First-principles data

trigonal Pt2Ag in P-3m1 by MACE-MPA-0 (machine-learned potential) → average volume per atom 16.2 Å^3/atom
triclinic Cu2HfSe3 in P-1 by r2SCAN meta-GGA → theoretical largest gap near EF 0.741 eV, theoretical gap between the highest occupied and lowest unoccupied levels 0.741 eV
RaO in Fm-3m, La substituting for Ra, 1 in 16 by DD-r2SCANH (remark: doubtful) → net spin magnetic moment per cell 0.000 Bohr magnetons, maximum atom-resolved spin moment 0.000 Bohr magnetons
orthorhombic SrAg2GeS4 in I222, copper incorporated on the silver sublattice (Cu_Ag), substituted fraction x = 1/8 by HSE06 hybrid DFT → energy of substitution -0.17 eV
monoclinic Na2HgF4(001) slab in C2/m, 10.2 Å thick film by HSE06 hybrid DFT → conduction band minimum below the vacuum level 3.43 eV
tetragonal FeCoAl2 in P4/mmm, +2.25% biaxial strain in the (001) plane by r2SCAN meta-GGA (remark: doubtful: the cell isn't fully relaxed) → electronic density of states near the Fermi level (within about 0.4 eV) 0.601 states/eV per atom, spin polarisation near the Fermi level -53.68 %, maximum atom-resolved spin moment 1.942 Bohr magnetons
CaAg2In in Fm-3m, (110) surface, 9.8 Å film by HSE06 hybrid DFT → electronic density of states near the Fermi level (within about 0.2 eV) 0.432 states/eV per atom
Mg3Pb3P2TeO14 in P321, As substituting for P, 1 in 4 by MACE-MPA-0 (machine-learned potential) → energy of substitution 3.94 eV
hexagonal Zr3Ti3SiAs2 in P-62m by DFT (PBEsol) → electronic density of states near the Fermi level (within about 0.2 eV) 0.405 states/eV per atom, shear modulus (VRH average) 89.78 GPa, polycrystalline Young's modulus (Hill) 224.5 GPa, elastic constant C11 263.4 GPa, elastic constant C12 94.66 GPa, elastic constant C13 98.45 GPa
monoclinic Cs2PbSbH in P21/m by HSE06 hybrid DFT → a 7.644 Å, cell parameter along the b axis 4.670 Å, length of lattice vector c 11.60 Å
rhombohedral MgHgZn2S4(11-20) slab in R3m, 3.9 Å thick film by HSE06 hybrid DFT → theoretical VBM–CBM gap 3.59 eV
cubic InNiSn in F-43m, neutral tin on the indium site (Sn_In), 24-atom supercell, referenced to the pure elements by SCAN (remark: doubtful: it includes the strain energy of another functional's geometry) → E_f 0.10 eV